{"formula": "Ga2AlPAs2", "sg": "I-4m2, #119", "case": "-1.2% biaxial strain in the (100) plane", "xc": "PBEsol", "remark": "doubtful", "static permittivity": 13}
{"formula": "scheelite-type lutetium vanadate", "sg": "I41/a, #88", "xc": "PBEsol", "static permittivity": 17}
{"formula": "LiCuS", "sg": "P-42m, #111", "xc": "PBEsol", "remark": "doubtful", "static permittivity": 14}
{"formula": "half-Heusler ZrCoSb", "sg": "F-43m, #216", "xc": "PBE", "static permittivity": 28}